{"formula": "WIrO4", "sg": "Cmmm", "case": "neutral O vacancy (next to 2 Ir and 1 W), 24-atom cell, from the pure elements", "xc": "DFT (PBEsol)", "formation enthalpy [eV]": 4.0}
{"formula": "beta-Ga2Se3", "sg": "Cc", "case": "(010) surface, 6.0 Å film", "xc": "r2SCAN+D3(BJ)", "remark": "doubtful: it includes the strain energy of another functional's geometry", "specific surface energy [J/m2]": 0.5}